Relaxed structures from a DFT study of an O vacancy near the interface of Si4O5N2 on Si(001)

They can include metastable forms and reference structures, such as a clean host or a free molecule. Learned potentials proposed many of the starting structures, and made any amorphous part.

A reaction's end (H8N22O53Si154), relaxed in r2SCAN:
237
Lattice="11.5491 0 0 0 11.5491 0 -0.5436 -0.5228 28.8671" pbc="T T T"
O 10.94 7.259 0.157
O 0.403 11.378 0.3
O 3.307 11.375 0.324
Si 10.309 11.429 0.505
Si 2.185 3.582 0.64
Si 9.292 3.829 0.559
Si 4.949 11.332 0.628
Si 5.187 3.476 0.784
Si 4.728 7.433 0.843
Si 9.5 7.437 1.006
Si 2.369 7.605 1.059
Si 1.852 11.383 1.122
Si 9.566 1.799 1.818
Si 5.476 5.464 1.945
O 5.719 8.182 1.908
Si 1.784 5.548 2.014
Si 9.568 9.586 1.953
Si 5.484 1.612 2.083
Si 1.849 1.859 2.233
Si 9.366 5.511 2.225
Si 5.569 9.775 2.322
Si 1.836 9.452 2.376
Si 7.578 1.777 3.254
Si 11.362 1.888 3.41
Si 11.395 5.574 3.422
Si 7.372 5.655 3.405
Si 7.652 9.721 3.412
Si 3.664 5.575 3.47
Si 11.354 9.479 3.509
Si 3.715 1.767 3.62
Si 3.703 9.6 3.739
Si 7.496 3.703 4.726
Si 7.506 7.658 4.698
Si 11.374 -0.074 4.778
Si 7.602 0 4.828
Si 11.357 7.52 4.804
Si 3.712 3.723 4.907
Si 11.384 3.728 4.861
Si 3.708 7.532 4.852
Si 3.662 -0.062 5.043
Si 9.411 7.565 6.132
Si 1.683 -0.08 6.243
Si 5.671 -0.088 6.222
Si 9.494 -0.058 6.197
Si 1.757 3.716 6.229
Si 5.651 3.705 6.215
Si 9.416 3.739 6.157
Si 1.744 7.555 6.171
Si 5.645 7.586 6.175
Si 5.654 5.659 7.549
Si 9.424 5.663 7.539
Si 1.718 9.502 7.52
Si 5.621 9.51 7.545
Si 9.448 9.515 7.502
Si 1.732 1.813 7.607
Si 5.633 1.799 7.594
Si 9.463 1.836 7.575
Si 1.75 5.658 7.574
Si 3.685 1.782 8.92
Si 7.542 1.789 8.945
Si 3.703 5.661 8.913
Si 7.538 5.658 8.948
Si 11.36 5.662 8.924
Si 3.652 9.522 8.864
Si 7.542 9.517 8.905
Si 11.365 9.515 8.893
Si 11.374 1.816 8.958
Si -0.171 -0.132 10.305
Si 3.661 -0.142 10.279
Si 7.526 -0.134 10.318
Si -0.169 3.728 10.296
Si 3.687 3.705 10.26
Si 7.525 3.71 10.277
Si -0.171 7.618 10.268
Si 3.663 7.624 10.251
Si 7.535 7.611 10.279
Si 1.775 3.685 11.638
Si 5.599 3.709 11.63
Si 9.44 3.669 11.618
Si 9.466 7.632 11.627
Si 5.585 7.684 11.608
Si 1.765 -0.146 11.684
Si 5.565 -0.138 11.659
Si 9.46 -0.132 11.679
Si 1.749 7.585 11.652
Si 9.482 5.638 12.843
Si 5.537 5.719 12.849
Si 5.561 1.779 13.016
Si 1.755 5.613 12.963
Si 1.746 1.778 13.06
Si 9.444 1.782 13.055
Si 1.802 9.486 13.079
Si 5.614 9.546 13.11
Si 9.449 9.518 13.075
Si 7.516 5.794 14.045
Si -0.215 5.457 14.251
Si 3.692 5.693 14.311
Si -0.185 1.726 14.443
Si 7.478 1.74 14.381
Si 3.672 1.83 14.44
Si -0.153 9.438 14.401
Si 3.711 9.479 14.528
Si 7.554 9.644 14.515
Si 7.324 3.874 15.285
Si -0.131 7.381 15.531
Si 7.524 7.568 15.593
Si 3.608 3.826 15.75
Si -0.19 -0.221 15.815
Si 3.73 -0.084 15.822
Si -0.267 3.629 15.839
Si 3.728 7.492 15.875
Si 7.615 0.001 16.062
Si 9.059 3.867 16.749
Si 5.62 4.459 16.803
Si 9.479 7.097 16.777
Si 5.771 6.813 16.947
Si 1.678 6.894 16.931
Si 1.741 0.183 17.034
H 1.725 1.681 17.055
Si 1.7 4.384 17.074
Si 5.573 -0.031 17.319
N 9.272 5.439 17.407
Si 9.672 -0.035 17.485
O 8.299 2.77 17.787
O 1.359 7.86 18.231
O 5.357 10.12 18.219
N 5.641 1.353 18.44
O 6.038 3.964 18.351
N 9.76 7.637 18.421
O 10.233 1.113 18.549
O 6.264 6.989 18.509
O 9.458 10.236 18.467
Si 6.896 2.607 18.615
O 1.982 3.716 18.558
Si 9.682 6.008 18.945
Si 1.835 -0.052 19.37
O 11.116 5.438 19.448
Si 9.372 8.938 19.428
N 3.552 -0.1 19.624
O 3.406 8.67 19.569
Si 4.42 9.943 19.56
Si 1.796 8.379 19.692
Si 4.531 1.326 19.804
Si 7.117 7.062 19.887
N 1.038 1.489 19.959
Si 1.913 3.041 20.037
N 7.786 8.662 20.024
Si 10.862 1.319 20.05
O 7.395 2.319 20.119
N 8.458 5.915 20.117
N 1.177 9.993 20.069
N 3.473 2.527 20.589
O 1.34 7.101 20.676
O 7.551 -0.306 20.819
Si 0.425 5.703 20.808
O 10.356 9.027 20.769
O 5.401 9.704 20.824
O 10.609 -0.003 20.941
O 10.136 2.502 20.897
H 6.123 6.834 20.937
O 1.303 4.296 20.976
Si 7.005 9.741 21.082
Si 7.039 1.182 21.244
Si -0.112 10.185 21.198
N 5.358 1.156 21.356
Si 8.987 5.64 21.723
N 10.717 5.882 22.006
H 2.881 0.519 22.091
Si 3.868 1.601 22.087
O 8.616 4.15 22.233
Si 9.247 2.666 22.269
O 7.989 1.648 22.466
O 8.073 6.686 22.559
O 7.306 9.266 22.617
O 0.523 10.32 22.696
Si 7.223 7.813 23.334
O 5.635 7.429 23.404
O 10.184 2.423 23.556
O 3.946 2.005 23.67
H 1.146 4.654 23.682
Si 10.935 6.171 23.69
O 10.802 7.751 24.063
N 0.826 5.435 24.241
Si 1.011 10.844 24.179
H 7.043 4.407 24.326
O 2.526 -0.13 24.362
O 9.634 5.539 24.447
O 3.239 8.102 24.375
O 0.065 0.523 24.633
Si 4.709 7.507 24.727
Si 3.597 0.964 24.915
Si 10.483 1.632 24.931
N 7.839 7.74 24.933
N 7.101 4.953 25.175
N 0.898 9.455 25.173
Si 8.383 6.078 25.323
O 4.93 0.183 25.394
O 4.592 6.019 25.411
Si 10.916 8.731 25.358
O 9.8 9.89 25.459
O 9.193 0.887 25.569
Si 2.202 8.448 25.595
Si 1.318 5.469 25.888
N 5.38 8.571 25.895
O 10.977 2.742 25.984
Si 7.062 8.8 26.066
N 7.274 10.516 26.05
O 3.061 1.826 26.176
O 2.41 4.308 26.193
Si 5.729 5.122 26.178
O 1.808 6.982 26.173
Si 8.899 10.996 26.249
Si 5.912 -0.139 26.662
N 5.078 3.637 26.739
O 10.894 7.866 26.716
O 2.957 9.216 26.79
Si 3.38 3.235 26.943
N 8.868 6.122 26.949
N 0.009 5.207 26.984
O 6.422 1.258 27.314
Si -0.401 3.577 27.346
Si 4.477 9 27.286
Si 10.469 6.465 27.422
O 6.284 5.944 27.494
O 7.457 8.33 27.575
H 3.377 5.939 27.708
O 9.229 11.03 27.84
Si 6.063 2.737 27.901
N 5.092 10.498 27.905
Si 7.631 6.746 27.973
O 0.711 2.783 28.198
H 3.401 5.399 28.222
O 9.902 3.61 28.341
O 7.452 3.382 28.423
O 4.493 7.813 28.37
H 1.37 7.298 28.539
N 3.17 3.087 28.683

A reaction's end (H8N22O53Si154), relaxed in r2SCAN:
237
Lattice="11.5491 0 0 0 11.5491 0 -0.5436 -0.5228 28.8671" pbc="T T T"
O 10.858 7.279 0.165
O 0.388 11.346 0.301
O 3.297 11.305 0.321
Si 4.335 7.531 0.406
Si 10.294 11.415 0.503
Si 9.308 3.845 0.575
Si 4.947 11.254 0.602
Si 2.21 3.609 0.657
Si 5.239 3.362 0.833
Si 9.428 7.445 1.022
Si 2.118 7.659 0.988
H 6.303 6.062 1.102
Si 1.841 11.364 1.119
O 5.372 7.96 1.609
Si 9.562 1.782 1.815
Si 1.813 5.567 2.008
Si 9.54 9.568 1.969
Si 5.492 1.481 2.095
Si 1.847 1.849 2.213
Si 5.752 5.209 2.172
Si 5.492 9.521 2.161
Si 9.405 5.501 2.253
Si 1.784 9.453 2.405
Si 7.59 1.664 3.266
Si 7.562 9.533 3.339
Si 11.366 1.85 3.406
Si 11.441 5.548 3.434
Si 3.747 5.599 3.413
Si 11.314 9.454 3.535
Si 3.715 1.72 3.604
Si 7.544 5.455 3.63
Si 3.709 9.526 3.695
Si 7.533 7.547 4.75
Si 11.373 7.485 4.819
Si 7.561 11.387 4.776
Si 11.362 11.443 4.79
Si 7.585 3.505 4.857
Si 3.753 3.705 4.854
Si 11.412 3.685 4.864
Si 3.729 7.495 4.857
Si 3.667 11.42 5.006
Si 5.661 3.638 6.225
Si 9.492 3.626 6.234
Si 1.802 3.676 6.206
Si 1.764 7.51 6.176
Si 5.655 7.525 6.195
Si 9.441 7.503 6.166
Si 1.694 11.41 6.227
Si 5.662 11.393 6.21
Si 9.463 11.398 6.175
Si 1.735 9.455 7.523
Si 9.467 9.453 7.521
Si 5.634 1.73 7.594
Si 9.486 1.72 7.603
Si 1.762 1.761 7.585
Si 1.769 5.606 7.571
Si 5.665 5.595 7.56
Si 9.444 5.591 7.56
Si 5.631 9.457 7.553
Si 3.695 1.723 8.925
Si 7.548 1.734 8.947
Si -0.166 5.605 8.931
Si 3.714 5.609 8.92
Si -0.163 9.464 8.902
Si 3.664 9.474 8.873
Si 7.553 9.469 8.912
Si -0.139 1.734 8.958
Si 7.55 5.606 8.957
Si 7.537 -0.181 10.325
Si -0.156 3.662 10.288
Si 3.697 3.652 10.261
Si 7.533 3.658 10.28
Si -0.153 7.565 10.272
Si 3.674 7.575 10.256
Si 7.545 7.563 10.283
Si -0.139 11.358 10.322
Si 3.673 11.356 10.291
Si 1.784 3.636 11.638
Si 9.454 3.624 11.614
Si 5.608 3.667 11.633
Si 5.596 7.644 11.613
Si 9.479 7.591 11.627
Si 1.785 -0.195 11.704
Si 5.578 -0.178 11.668
Si 9.476 -0.171 11.679
Si 1.763 7.542 11.66
Si 9.493 5.597 12.838
Si 5.545 5.679 12.851
Si 5.572 1.743 13.022
Si 1.764 5.568 12.963
Si 1.757 1.739 13.067
Si 9.455 1.744 13.056
Si 1.817 9.442 13.092
Si 5.625 9.508 13.117
Si 9.462 9.481 13.075
Si 7.527 5.761 14.04
Si -0.206 5.426 14.251
Si 3.7 5.661 14.313
Si -0.176 1.698 14.445
Si 7.49 1.714 14.384
Si 3.683 1.802 14.444
Si -0.143 9.409 14.405
Si 3.724 9.448 14.538
Si 7.567 9.616 14.517
Si 7.334 3.849 15.289
Si -0.122 7.352 15.531
Si 7.535 7.537 15.587
Si -0.18 -0.246 15.815
Si 3.739 -0.109 15.826
Si -0.262 3.604 15.84
Si 3.614 3.798 15.754
Si 3.736 7.463 15.878
Si 7.623 -0.022 16.064
Si 9.068 3.852 16.757
Si 5.626 4.439 16.801
Si 9.488 7.077 16.778
Si 5.783 6.792 16.946
Si 1.685 6.872 16.935
Si 1.749 0.172 17.032
H 1.734 1.671 17.039
Si 1.702 4.367 17.07
Si 5.58 -0.045 17.324
N 9.283 5.423 17.42
Si 9.682 -0.04 17.479
O 8.3 2.756 17.789
O 1.366 7.837 18.236
O 5.354 10.108 18.223
N 5.648 1.341 18.444
O 6.04 3.953 18.351
N 9.765 7.633 18.418
O 10.239 1.125 18.529
O 6.278 6.975 18.505
O 9.472 10.236 18.466
Si 6.898 2.598 18.617
O 1.972 3.712 18.559
Si 9.689 6.006 18.954
Si 1.836 -0.051 19.368
Si 9.378 8.937 19.424
O 11.118 5.439 19.47
N 3.551 -0.103 19.628
O 3.402 8.667 19.576
Si 4.416 9.939 19.564
Si 1.792 8.374 19.694
Si 4.532 1.321 19.806
Si 7.125 7.067 19.887
Si 10.855 1.329 20.038
N 1.034 1.489 19.961
Si 1.912 3.041 20.039
N 7.788 8.67 20.014
O 7.398 2.326 20.123
N 8.471 5.929 20.13
N 1.17 9.992 20.054
N 3.474 2.529 20.576
O 1.338 7.104 20.689
O 7.545 -0.295 20.806
Si 0.428 5.702 20.828
O 10.36 9.027 20.769
O 5.401 9.705 20.824
O 10.577 -0.004 20.899
O 10.137 2.508 20.901
H 6.129 6.842 20.935
O 1.314 4.298 20.983
Si 7.006 9.75 21.071
Si 7.039 1.19 21.247
Si -0.119 10.204 21.177
N 5.359 1.169 21.362
Si 8.994 5.653 21.737
N 10.73 5.872 22.04
H 2.901 0.53 22.102
Si 3.867 1.63 22.084
O 8.6 4.164 22.227
Si 9.24 2.684 22.268
O 7.994 1.652 22.467
O 8.082 6.702 22.571
O 7.311 9.283 22.605
O 0.53 10.416 22.658
Si 7.212 7.832 23.321
O 5.623 7.44 23.356
O 3.911 2.096 23.648
O 10.156 2.485 23.574
H 1.312 4.857 23.729
Si 10.931 6.188 23.726
O 10.74 7.776 24.049
Si 0.978 10.929 24.157
N 0.844 5.524 24.328
O 3.191 8.1 24.304
O 2.478 -0.011 24.378
H 7.02 4.426 24.359
O 9.627 5.558 24.483
O 0.019 0.583 24.628
Si 4.681 7.553 24.668
Si 3.553 1.091 24.921
N 7.808 7.78 24.927
Si 10.467 1.708 24.953
N 0.828 9.505 25.09
N 7.076 4.998 25.19
Si 8.358 6.121 25.327
Si 10.859 8.781 25.324
O 4.904 0.331 25.397
O 4.577 6.083 25.386
O 9.756 9.953 25.421
Si 2.164 8.552 25.503
O 9.192 0.967 25.625
N 5.349 8.692 25.772
O 10.996 2.82 25.987
Si 1.338 5.613 25.983
Si 7.027 8.874 26.03
N 7.256 10.596 26.019
O 3.022 2.001 26.154
Si 5.701 5.201 26.186
O 1.807 7.146 26.243
Si 8.882 11.052 26.246
O 2.467 4.527 26.402
O 2.926 9.544 26.513
Si 5.925 -0.015 26.629
O 10.831 7.933 26.7
N 5.086 3.721 26.799
Si 3.393 3.343 27.026
N -0.015 5.298 27.01
N 8.819 6.183 26.958
Si 4.392 9.23 27.081
O 6.5 1.357 27.268
Si -0.381 3.65 27.355
Si 10.415 6.534 27.425
O 6.226 6.071 27.475
O 7.399 8.414 27.553
N 5.069 10.619 27.841
O 9.214 11.018 27.839
Si 6.093 2.8 27.917
Si 7.581 6.834 27.968
O 4.204 8.037 28.113
O 0.774 2.882 28.174
O 9.93 3.603 28.362
O 7.464 3.474 28.453
H 0.993 7.404 28.533
N 3.219 3.084 28.758
H 4.007 5.647 28.763

A reaction's end (H8N22O53Si154), relaxed in HSE06:
237
Lattice="11.5491 0 0 0 11.5491 0 -0.5436 -0.5228 28.8671" pbc="T T T"
O 10.94 7.251 0.157
O 0.398 11.376 0.329
O 3.302 11.367 0.346
Si 10.307 11.426 0.53
Si 9.293 3.817 0.565
Si 4.942 11.326 0.639
Si 2.185 3.585 0.653
Si 5.171 3.474 0.793
Si 4.724 7.434 0.859
Si 9.505 7.435 1.005
Si 2.369 7.6 1.088
Si 1.849 11.38 1.142
Si 9.57 1.797 1.838
O 5.719 8.183 1.918
Si 1.792 5.543 2.04
Si 5.469 5.464 1.955
Si 9.572 9.579 1.968
Si 5.478 1.609 2.092
Si 1.853 1.859 2.245
Si 9.371 5.508 2.225
Si 5.567 9.772 2.334
Si 1.836 9.45 2.398
Si 7.577 1.773 3.262
Si 11.366 1.886 3.424
Si 7.374 5.649 3.406
Si 11.396 5.57 3.433
Si 7.653 9.714 3.42
Si 3.668 5.573 3.489
Si 11.353 9.474 3.526
Si 3.716 1.764 3.633
Si 3.705 9.597 3.754
Si 7.497 3.698 4.731
Si 7.508 7.652 4.702
Si 11.376 -0.076 4.787
Si 7.603 -0.004 4.834
Si 11.359 7.514 4.815
Si 3.716 3.72 4.92
Si 11.385 3.726 4.873
Si 3.71 7.529 4.865
Si 3.664 -0.064 5.055
Si 9.411 7.56 6.139
Si 5.675 -0.092 6.229
Si 9.495 -0.061 6.203
Si 1.759 3.714 6.238
Si 5.655 3.701 6.223
Si 9.415 3.735 6.163
Si 1.746 7.552 6.18
Si 5.649 7.582 6.182
Si 1.684 -0.083 6.251
Si 9.425 5.66 7.544
Si 1.72 9.498 7.525
Si 9.45 9.511 7.505
Si 1.734 1.81 7.612
Si 5.637 1.795 7.6
Si 9.464 1.833 7.579
Si 1.753 5.655 7.581
Si 5.657 5.656 7.555
Si 5.625 9.507 7.55
Si 3.687 1.778 8.922
Si 7.546 1.784 8.949
Si 3.706 5.659 8.917
Si 11.361 5.659 8.927
Si 3.655 9.52 8.866
Si 7.546 9.514 8.908
Si 11.366 9.513 8.895
Si 11.376 1.812 8.961
Si 7.54 5.656 8.952
Si -0.168 -0.136 10.306
Si 3.664 -0.146 10.281
Si 7.53 -0.138 10.32
Si -0.166 3.725 10.297
Si 3.691 3.702 10.26
Si 7.528 3.707 10.278
Si -0.168 7.616 10.268
Si 3.665 7.622 10.252
Si 7.538 7.608 10.28
Si 1.778 3.683 11.636
Si 5.603 3.705 11.627
Si 9.444 3.667 11.616
Si 9.469 7.632 11.626
Si 5.587 7.684 11.606
Si 1.767 -0.148 11.684
Si 5.569 -0.141 11.659
Si 9.463 -0.134 11.68
Si 1.751 7.585 11.651
Si 9.487 5.638 12.837
Si 5.54 5.716 12.839
Si 5.565 1.777 13.013
Si 1.759 5.612 12.959
Si 1.749 1.778 13.056
Si 9.447 1.782 13.052
Si 1.804 9.484 13.078
Si 5.618 9.543 13.11
Si 9.452 9.516 13.075
Si 7.518 5.793 14.031
Si -0.21 5.459 14.246
Si 3.699 5.69 14.301
Si -0.181 1.729 14.438
Si 7.482 1.738 14.376
Si 3.675 1.829 14.433
Si -0.151 9.438 14.4
Si 3.713 9.475 14.523
Si 7.557 9.643 14.513
Si 7.329 3.876 15.274
Si -0.126 7.379 15.53
Si 7.529 7.56 15.579
Si 3.612 3.825 15.738
Si -0.189 -0.216 15.808
Si 3.728 -0.085 15.813
Si -0.265 3.634 15.83
Si 3.737 7.483 15.863
Si 7.614 0.003 16.057
Si 9.06 3.87 16.742
Si 5.625 4.458 16.787
Si 9.479 7.088 16.769
Si 5.782 6.809 16.939
Si 1.69 6.886 16.919
Si 1.742 0.199 17.021
H 1.726 1.699 17.023
Si 1.705 4.383 17.061
Si 5.566 -0.025 17.314
N 9.278 5.437 17.409
Si 9.672 -0.031 17.477
O 8.291 2.765 17.765
O 1.388 7.847 18.224
O 5.351 10.13 18.213
O 6.036 3.958 18.331
N 5.634 1.359 18.427
N 9.746 7.64 18.408
O 9.456 10.235 18.448
O 10.23 1.108 18.549
O 1.979 3.719 18.547
O 6.281 6.991 18.496
Si 6.892 2.605 18.597
Si 9.68 6.017 18.945
Si 1.837 -0.044 19.357
Si 9.373 8.945 19.416
O 11.112 5.457 19.454
N 3.551 -0.091 19.613
O 3.414 8.68 19.569
Si 4.42 9.955 19.555
Si 1.808 8.38 19.682
Si 4.527 1.334 19.792
N 1.038 1.495 19.945
Si 7.124 7.075 19.88
Si 10.865 1.315 20.046
Si 1.911 3.049 20.026
N 7.79 8.674 20.021
N 1.186 9.995 20.05
O 7.396 2.311 20.098
N 8.463 5.931 20.121
N 3.468 2.529 20.58
O 1.346 7.11 20.67
O 10.368 9.032 20.745
O 7.549 -0.302 20.836
Si 0.426 5.716 20.806
O 5.403 9.718 20.814
O 10.627 -0.008 20.933
O 10.139 2.484 20.908
H 6.123 6.851 20.925
O 1.302 4.306 20.961
Si 7.004 9.744 21.082
Si 7.034 1.19 21.233
Si -0.097 10.181 21.183
N 5.355 1.169 21.337
Si 8.992 5.65 21.724
N 10.722 5.899 22.009
H 2.884 0.515 22.079
Si 3.866 1.601 22.075
O 8.637 4.155 22.222
Si 9.246 2.664 22.271
O 7.972 1.669 22.456
O 8.063 6.683 22.561
O 7.293 9.257 22.612
O 0.537 10.31 22.683
Si 7.211 7.809 23.332
O 5.625 7.427 23.409
O 10.16 2.41 23.571
O 3.954 1.997 23.657
H 1.165 4.684 23.674
Si 10.931 6.178 23.696
O 10.796 7.754 24.08
N 0.818 5.438 24.25
Si 1.011 10.839 24.168
H 7.044 4.401 24.344
O 2.516 -0.115 24.354
O 9.625 5.548 24.44
O 3.238 8.091 24.388
O 0.049 0.505 24.614
Si 4.709 7.503 24.739
Si 3.596 0.969 24.908
Si 10.48 1.617 24.938
N 7.823 7.742 24.933
N 7.103 4.954 25.186
N 0.901 9.453 25.169
Si 8.378 6.086 25.321
O 4.916 0.177 25.403
O 4.604 6.019 25.423
Si 10.92 8.73 25.374
O 9.796 9.878 25.496
O 9.201 0.874 25.596
Si 2.2 8.441 25.601
Si 1.312 5.467 25.895
N 5.373 8.572 25.905
O 10.995 2.718 25.99
Si 7.054 8.801 26.072
N 7.269 10.517 26.068
O 3.069 1.845 26.161
O 2.411 4.319 26.206
Si 5.737 5.124 26.193
O 1.803 6.978 26.181
Si 8.896 10.988 26.278
Si 5.897 -0.144 26.671
O 10.911 7.86 26.726
N 5.08 3.644 26.756
O 2.953 9.204 26.797
Si 3.381 3.243 26.947
N 8.872 6.135 26.943
N -0.001 5.197 26.981
O 6.396 1.254 27.323
Si -0.409 3.567 27.347
Si 4.47 8.994 27.297
Si 10.47 6.463 27.423
O 6.296 5.94 27.508
O 7.453 8.329 27.576
H 3.346 5.938 27.769
Si 6.05 2.732 27.916
N 5.081 10.492 27.916
O 9.221 11.022 27.868
Si 7.64 6.75 27.972
O 0.694 2.797 28.226
O 9.876 3.588 28.317
H 3.395 5.382 28.268
O 4.482 7.809 28.384
O 7.434 3.359 28.462
H 1.366 7.29 28.57
N 3.162 3.085 28.686

A reaction's end (H8N22O53Si154), relaxed in HSE06:
237
Lattice="11.5491 0 0 0 11.5491 0 -0.5436 -0.5228 28.8671" pbc="T T T"
O 10.859 7.27 0.162
O 0.381 11.349 0.328
O 3.291 11.304 0.341
Si 4.337 7.535 0.437
Si 10.29 11.415 0.526
Si 9.31 3.834 0.582
Si 4.938 11.254 0.61
Si 2.21 3.613 0.666
Si 5.227 3.372 0.838
Si 9.433 7.441 1.019
Si 2.119 7.654 1.014
H 6.3 6.079 1.127
Si 1.837 11.365 1.137
O 5.373 7.97 1.635
Si 9.565 1.781 1.836
Si 1.818 5.563 2.03
Si 9.543 9.563 1.981
Si 5.486 1.488 2.099
Si 1.851 1.853 2.224
Si 5.745 5.215 2.184
Si 5.489 9.531 2.179
Si 9.406 5.498 2.255
Si 1.783 9.454 2.422
Si 7.586 1.668 3.273
Si 7.564 9.535 3.349
Si 11.37 1.853 3.419
Si 11.439 5.547 3.445
Si 3.748 5.603 3.431
Si 11.312 9.454 3.55
Si 3.717 1.724 3.615
Si 7.546 5.453 3.636
Si 3.707 9.531 3.71
Si 7.535 7.547 4.755
Si 11.373 7.483 4.828
Si 7.562 11.391 4.783
Si 11.363 11.445 4.798
Si 7.587 3.505 4.865
Si 3.756 3.708 4.865
Si 11.412 3.687 4.875
Si 3.73 7.499 4.869
Si 3.667 11.426 5.018
Si 5.664 3.64 6.233
Si 9.492 3.627 6.242
Si 1.804 3.679 6.214
Si 1.764 7.512 6.184
Si 5.659 7.527 6.202
Si 9.441 7.504 6.173
Si 1.694 11.413 6.234
Si 5.664 11.397 6.217
Si 9.464 11.403 6.181
Si 1.736 9.458 7.527
Si 9.468 9.457 7.524
Si 5.636 1.733 7.6
Si 9.488 1.722 7.609
Si 1.763 1.764 7.59
Si 1.77 5.609 7.577
Si 5.666 5.598 7.565
Si 9.444 5.593 7.565
Si 5.633 9.46 7.558
Si 3.696 1.725 8.927
Si -0.166 5.608 8.934
Si 3.715 5.613 8.923
Si -0.162 9.468 8.904
Si 3.666 9.477 8.874
Si 7.555 9.473 8.914
Si -0.138 1.736 8.962
Si 7.55 1.736 8.951
Si 7.551 5.61 8.961
Si 7.539 -0.179 10.328
Si -0.154 3.665 10.289
Si 3.699 3.655 10.261
Si 7.535 3.661 10.28
Si -0.151 7.57 10.272
Si 3.675 7.579 10.257
Si 7.547 7.567 10.284
Si -0.138 11.36 10.325
Si 3.674 11.359 10.292
Si 1.786 3.64 11.636
Si 9.456 3.627 11.612
Si 5.61 3.668 11.63
Si 5.596 7.649 11.611
Si 9.482 7.597 11.626
Si 1.787 -0.192 11.704
Si 5.58 -0.176 11.668
Si 9.478 -0.167 11.68
Si 1.764 7.547 11.659
Si 9.497 5.601 12.832
Si 5.547 5.681 12.841
Si 5.574 1.746 13.018
Si 1.767 5.573 12.96
Si 1.759 1.744 13.063
Si 9.457 1.749 13.053
Si 1.818 9.444 13.091
Si 5.627 9.511 13.116
Si 9.463 9.485 13.075
Si 7.528 5.765 14.027
Si -0.203 5.432 14.246
Si 3.705 5.662 14.303
Si -0.174 1.706 14.44
Si 7.492 1.716 14.379
Si 3.685 1.805 14.438
Si -0.142 9.413 14.404
Si 3.725 9.448 14.533
Si 7.567 9.62 14.515
Si 7.338 3.855 15.277
Si -0.119 7.355 15.53
Si 7.538 7.534 15.574
Si 3.617 3.802 15.742
Si -0.181 -0.236 15.808
Si 3.737 -0.106 15.817
Si -0.261 3.613 15.832
Si 3.745 7.459 15.867
Si 7.621 -0.016 16.059
Si 9.067 3.859 16.75
Si 5.629 4.442 16.785
Si 9.486 7.072 16.77
Si 5.791 6.791 16.938
Si 1.696 6.87 16.922
Si 1.748 0.191 17.019
H 1.734 1.691 17.006
Si 1.706 4.369 17.057
Si 5.572 -0.036 17.319
N 9.287 5.424 17.421
Si 9.68 -0.033 17.472
O 8.291 2.755 17.768
O 1.393 7.829 18.228
O 5.348 10.122 18.217
O 6.036 3.95 18.332
N 5.639 1.349 18.433
N 9.751 7.638 18.405
O 9.47 10.237 18.447
O 10.235 1.123 18.529
O 1.97 3.717 18.547
O 6.293 6.98 18.493
Si 6.893 2.599 18.601
Si 9.685 6.017 18.953
Si 1.836 -0.04 19.356
Si 9.378 8.945 19.412
O 11.113 5.46 19.474
N 3.55 -0.091 19.618
O 3.409 8.679 19.577
Si 4.416 9.954 19.56
Si 1.804 8.378 19.684
Si 4.528 1.332 19.796
N 1.033 1.497 19.946
Si 7.131 7.082 19.879
Si 10.857 1.327 20.033
Si 1.908 3.051 20.027
N 7.791 8.684 20.01
N 1.179 9.997 20.036
O 7.396 2.321 20.103
N 8.473 5.947 20.132
N 3.467 2.534 20.569
O 1.343 7.114 20.681
O 10.371 9.033 20.745
O 7.542 -0.289 20.824
Si 0.429 5.717 20.824
O 5.403 9.721 20.815
O 10.594 -0.008 20.89
O 10.139 2.491 20.911
H 6.129 6.861 20.925
O 1.311 4.31 20.968
Si 7.005 9.756 21.071
Si 7.033 1.2 21.236
Si -0.106 10.202 21.164
N 5.354 1.184 21.345
Si 8.999 5.664 21.737
N 10.734 5.891 22.04
H 2.903 0.527 22.091
Si 3.864 1.632 22.073
O 8.622 4.17 22.215
Si 9.238 2.683 22.27
O 7.975 1.674 22.457
O 8.072 6.698 22.572
O 7.299 9.275 22.601
O 0.54 10.407 22.646
Si 7.2 7.828 23.319
O 5.614 7.441 23.36
O 3.915 2.088 23.638
O 10.134 2.47 23.587
H 1.31 4.869 23.723
Si 10.927 6.194 23.729
O 10.733 7.777 24.065
Si 0.976 10.922 24.147
N 0.834 5.521 24.33
O 3.192 8.089 24.313
O 2.468 -0.002 24.372
H 7.025 4.417 24.371
O 9.619 5.564 24.474
O 0.004 0.566 24.614
Si 4.681 7.547 24.678
Si 3.553 1.091 24.914
N 7.793 7.779 24.926
Si 10.46 1.691 24.959
N 0.831 9.499 25.084
N 7.08 4.996 25.195
Si 8.354 6.126 25.323
Si 10.863 8.777 25.339
O 4.893 0.319 25.399
O 4.589 6.078 25.392
Si 2.162 8.539 25.505
O 9.753 9.936 25.461
O 9.194 0.948 25.643
N 5.341 8.685 25.786
O 10.998 2.794 25.997
Si 1.331 5.604 25.982
Si 7.019 8.87 26.036
N 7.249 10.591 26.036
O 3.034 2.008 26.145
Si 5.71 5.198 26.193
O 1.802 7.134 26.241
Si 8.877 11.041 26.273
O 2.465 4.524 26.4
O 2.919 9.525 26.522
Si 5.909 -0.023 26.635
O 10.85 7.923 26.709
N 5.087 3.724 26.809
Si 3.394 3.346 27.026
N -0.022 5.284 27.006
N 8.824 6.191 26.951
Si 4.383 9.22 27.095
O 6.471 1.352 27.273
Si -0.389 3.637 27.358
Si 10.419 6.527 27.425
O 6.237 6.062 27.483
O 7.397 8.407 27.553
N 5.056 10.613 27.849
Si 6.082 2.795 27.926
O 9.203 11.015 27.865
Si 7.589 6.831 27.964
O 4.197 8.041 28.141
O 0.762 2.887 28.195
O 9.916 3.59 28.354
O 7.456 3.445 28.478
H 0.995 7.381 28.556
N 3.213 3.09 28.757
H 4.016 5.648 28.8
